Ta5V in #123 by DFT (r2SCAN) → cell volume per atom 17.3 A^3/atom
Y3SnSb4 in #221 by DFT (LDA) → cell volume per atom 28.2 A^3/atom